First-principles data

At the ωB97X-D3(BJ) level, gaseous iBu (name: isobutyl radical) shows a shortest C-C bond length of 1.496 Å, a longest C-C bond length of 1.534 Å, a shortest C-H bond length of 1.095 Å and a longest C-H bond length of 1.113 Å.
At the ωB97X-D3(BJ) level, gaseous nPr (name: propyl radical) shows a shortest C-C bond length of 1.488 Å, a longest C-C bond length of 1.528 Å, a shortest C-H bond length of 1.083 Å and a longest C-H bond length of 1.102 Å.
At the ωB97X-D3(BJ) level, gaseous C6F5⁻ (singlet, anion of: pentafluorophenyl radical) shows a shortest C-C bond length of 1.369 Å, a longest C-C bond length of 1.389 Å, a shortest C-F bond length of 1.358 Å and a longest C-F bond length of 1.382 Å.
According to ωB97X-D3(BJ), gaseous dmp (name: 3-dimethylaminopropyl radical) has a shortest C-C bond length of 1.490 Å, a longest C-C bond length of 1.531 Å, a shortest C-H bond length of 1.093 Å, a longest C-H bond length of 1.114 Å, a shortest C-N bond length of 1.452 Å and a longest C-N bond length of 1.458 Å.
At the ωB97X-D3(BJ) level, gaseous iBu⁻ (singlet, anion of: isobutyl radical) shows a shortest C-C bond length of 1.525 Å, a longest C-C bond length of 1.535 Å, a shortest C-H bond length of 1.105 Å and a longest C-H bond length of 1.127 Å.